{"formula": "a-InGaZnO4 obtained at a quenching rate of 270 K ps⁻¹", "case": "O atom (bonded to 1 In, 1 Ga and 1 Zn; 2.83 Å from the defect) at an O vacancy (charge 0; the missing O was bonded to 2 In and 1 Ga; nearest metals Ga at 1.6 Å, In at 1.7 Å, In at 2.5 Å, In at 3.5 Å and In at 3.5 Å)", "xc": "HSE06 on r2SCAN geometries", "remark": "such values missed their lab check; a learned potential made the glass", "quadrupole coupling C_Q of ¹⁷O [MHz]": 5.59}
{"formula": "In-Ga-Zn oxide (amorphous, 1:3:6 metal atomic ratio)", "case": "O atom (bonded to 4 Zn; 2.87 Å from the defect) at an O vacancy holding one H (charge -1; as H on metal; the missing O was bonded to 1 In, 2 Ga and 1 Zn; nearest metals Ga at 1.7 Å, Ga at 1.7 Å, Zn at 1.9 Å, In at 2.6 Å and Ga at 3.2 Å)", "xc": "r²SCAN", "remark": "such values missed their lab check; a learned potential made the glass; metals trap two of the electrons, and in HSE06 such forms are almost never as stable as charge +1", "quadrupole coupling C_Q of ¹⁷O [MHz]": -1.15, "field-gradient asymmetry η": 0.49}
{"formula": "In-Ga-Zn oxide (amorphous, 4:2:3 metal atomic ratio)", "case": "O atom (bonded to 2 In and 2 Zn; 3.84 Å from the defect) at an O vacancy holding one H (charge -1; as H on metal; the missing O was bonded to 2 In and 1 Zn; nearest metals In at 1.7 Å, In at 2.1 Å, Zn at 2.1 Å, In at 3.4 Å and In at 3.5 Å)", "xc": "LAK on r2SCAN geometries", "remark": "such values missed their lab check; a learned potential made the glass; metals trap two of the electrons, and in HSE06 such forms are almost never as stable as charge +1", "quadrupole coupling C_Q of ¹⁷O [MHz]": 1.70}
{"formula": "amorphous In-Ga-Zn oxide (In:Ga:Zn = 1:3:2)", "case": "O atom (neighbours Ga at 1.90 Å (which has 3 O), Ga at 1.91 Å (4 O), Zn at 2.17 Å (5 O), In at 2.19 Å (5 O); 2.96 Å from the defect) at an O vacancy (charge 0; the missing O was bonded to 1 In and 2 Ga; nearest metals Ga at 1.5 Å, Ga at 1.6 Å, In at 2.7 Å, Zn at 3.3 Å and In at 3.5 Å)", "xc": "HSE06 on r2SCAN geometries", "remark": "such values missed their lab check; a learned potential made the glass; the sign means little, as η is near 1", "quadrupole coupling C_Q of ¹⁷O [MHz]": -3.22, "field-gradient asymmetry η": 0.90}
{"formula": "a-Ga-Zn-O (cation ratio Ga:Zn = 5:1)", "case": "O atom (of a hydroxyl; neighbours Ga at 2.08 Å (which has 5 O), Ga at 2.10 Å (5 O), Ga at 2.14 Å (5 O); H at 0.970 Å; 0.97 Å from the defect) at interstitial H (charge +1; as a hydroxyl; nearest metals Ga at 2.5 Å, Ga at 2.5 Å, Zn at 2.5 Å, Zn at 2.5 Å and Ga at 2.6 Å)", "xc": "LAK on r2SCAN geometries", "remark": "such values missed their lab check; a learned potential made the glass; includes a lasting rearrangement of the glass", "quadrupole coupling C_Q of ¹⁷O [MHz]": -5.89, "field-gradient asymmetry η": 0.04}
{"formula": "In-Ga-Zn oxide (amorphous, 4:1:1 metal atomic ratio)", "case": "O atom (bonded to 1 In, 1 Ga and 2 Zn; to 1 In, 1 Ga and 1 Zn without the defect; 3.55 Å from the defect) at an O vacancy holding one H (charge -1; as H on metal; the missing O was bonded to 2 In and 1 Ga; nearest metals In at 1.7 Å, In at 1.8 Å, In at 2.1 Å, In at 3.0 Å and In at 3.6 Å)", "xc": "HSE06 on r2SCAN geometries", "remark": "such values missed their lab check; a learned potential made the glass; it may ionize in a larger cell; metals trap two of the electrons, and in HSE06 such forms are almost never as stable as charge +1", "quadrupole coupling C_Q of ¹⁷O [MHz]": 2.69}
{"formula": "a-In-Zn-O (cation ratio In:Zn = 1:3)", "case": "O atom (bonded to 2 In and 2 Zn; 3.61 Å from the defect) at an O vacancy (charge 0; the missing O was bonded to 1 In and 3 Zn; nearest metals Zn at 1.7 Å, In at 1.9 Å, Zn at 2.1 Å, Zn at 2.4 Å and Zn at 3.2 Å)", "xc": "HSE06 on r2SCAN geometries", "remark": "such values missed their lab check; a learned potential made the glass; it may ionize in a larger cell", "quadrupole coupling C_Q of ¹⁷O [MHz]": -1.70}
{"formula": "amorphous In-Ga-Zn oxide (In:Ga:Zn = 1:2:1)", "case": "O atom (bonded to 1 In and 2 Ga at 1.85 to 2.09 Å), defect-free, quenched sample 4", "xc": "r²SCAN", "remark": "such values missed their lab check; a learned potential made the glass", "quadrupole coupling C_Q of ¹⁷O [MHz]": 6.02, "field-gradient asymmetry η": 0.13}
{"formula": "In-Ga-Zn oxide (amorphous, 2:1:3 metal atomic ratio)", "case": "O atom (bonded to 3 In and 1 Zn at 2.06 to 2.43 Å), no defects, quench #1", "xc": "LAK on r2SCAN geometries", "remark": "such values missed their lab check; a learned potential made the glass", "quadrupole coupling C_Q of ¹⁷O [MHz]": 4.93}
{"formula": "In-Ga-Zn oxide (amorphous, 5:1:6 metal atomic ratio)", "case": "O atom (bonded to 1 In and 3 Zn; 3.11 Å from the defect) at an O vacancy (charge +2; the missing O was bonded to 4 In; nearest metals In at 1.7 Å, In at 2.1 Å, In at 2.3 Å, In at 2.5 Å and Zn at 3.2 Å)", "xc": "HSE06 on r2SCAN geometries", "remark": "such values missed their lab check; a learned potential made the glass; includes a lasting rearrangement of the glass", "quadrupole coupling C_Q of ¹⁷O [MHz]": 3.81}
{"formula": "In-Ga-Zn oxide (amorphous, 1:4:1 metal atomic ratio)", "case": "O atom (bonded to 2 Ga and 1 Zn; 3.95 Å from the defect) at interstitial H (charge -1; as a hydroxyl; nearest metals Ga at 2.4 Å, Ga at 2.4 Å, Ga at 2.5 Å, In at 2.7 Å and In at 2.9 Å)", "xc": "HSE06 on r2SCAN geometries", "remark": "such values missed their lab check; a learned potential made the glass; metals trap two of the electrons, and in HSE06 such forms are almost never as stable as charge +1; includes a lasting rearrangement of the glass; the sign means little, as η is near 1", "quadrupole coupling C_Q of ¹⁷O [MHz]": -5.87}
{"formula": "In-Ga-Zn oxide (amorphous, 5:1:3 metal atomic ratio)", "case": "O atom (bonded to 3 In and 1 Zn at 2.07 to 2.34 Å), no defects, quench #2", "xc": "LAK on r2SCAN geometries", "remark": "such values missed their lab check; a learned potential made the glass", "quadrupole coupling C_Q of ¹⁷O [MHz]": 3.76}
{"formula": "In-Ga-Zn oxide (amorphous, 2:1:1 metal atomic ratio)", "case": "O atom (bonded to 2 In and 1 Ga; 2.61 Å from the defect) at interstitial H (charge -1; as H on metal; nearest metals In at 1.8 Å, In at 1.9 Å, Ga at 2.8 Å, In at 3.4 Å and Ga at 3.5 Å)", "xc": "HSE06 on r2SCAN geometries", "remark": "such values missed their lab check; a learned potential made the glass; usually not the lowest form at this charge; the sign means little, as η is near 1", "quadrupole coupling C_Q of ¹⁷O [MHz]": 5.06}
{"formula": "amorphous Ga-Zn oxide (Ga:Zn = 1:1)", "case": "O atom (bonded to 1 Ga and 3 Zn; 3.34 Å from the defect) at interstitial H (charge -1; as H on metal; nearest metals Zn at 1.7 Å, Zn at 1.9 Å, Ga at 2.4 Å, Ga at 3.2 Å and Zn at 3.3 Å)", "xc": "HSE06 on r2SCAN geometries", "remark": "such values missed their lab check; a learned potential made the glass; usually not the lowest form at this charge", "quadrupole coupling C_Q of ¹⁷O [MHz]": 4.14}
{"formula": "In-Ga-Zn oxide (amorphous, 1:1:2 metal atomic ratio)", "case": "O atom (bonded to 2 In and 1 Zn; 3.09 Å from the defect) at an O vacancy holding one H (charge +1; as H on metal; the missing O was bonded to 2 In and 2 Zn; nearest metals Zn at 1.9 Å, In at 2.1 Å, In at 2.5 Å, Zn at 3.0 Å and Ga at 3.4 Å)", "xc": "r²SCAN", "remark": "such values missed their lab check; a learned potential made the glass", "quadrupole coupling C_Q of ¹⁷O [MHz]": 5.46, "field-gradient asymmetry η": 0.47}
{"formula": "In-Ga-Zn oxide (amorphous, 2:2:1 metal atomic ratio)", "case": "O atom (bonded to 2 In and 1 Ga; 1.91 Å from the defect) at interstitial H (charge +1; as a hydroxyl; nearest metals In at 2.6 Å, Ga at 2.6 Å, In at 2.7 Å, Ga at 2.7 Å and Ga at 3.0 Å)", "xc": "r²SCAN", "remark": "such values missed their lab check; a learned potential made the glass", "quadrupole coupling C_Q of ¹⁷O [MHz]": 3.33, "field-gradient asymmetry η": 0.81}
{"formula": "non-crystalline In2O3", "case": "O atom (bonded to 4 In; 2.98 Å from the defect) (the lower in coupling of 2 such) at an O vacancy holding one H (charge +1; as H on metal; the missing O was bonded to 3 In; nearest metals In at 2.3 Å, In at 2.7 Å, In at 2.8 Å, In at 2.8 Å and In at 3.6 Å)", "xc": "LAK on r2SCAN geometries", "remark": "such values missed their lab check; a learned potential made the glass", "quadrupole coupling C_Q of ¹⁷O [MHz]": 2.22}
{"formula": "non-crystalline Ga2O3", "case": "O atom (bonded to 3 Ga; 2.70 Å from the defect) at interstitial H (charge -1; as H on metal; nearest metals Ga at 1.6 Å, Ga at 1.9 Å, Ga at 2.8 Å, Ga at 2.9 Å and Ga at 2.9 Å)", "xc": "LAK on r2SCAN geometries", "remark": "such values missed their lab check; a learned potential made the glass; usually not the lowest form at this charge", "quadrupole coupling C_Q of ¹⁷O [MHz]": 3.76}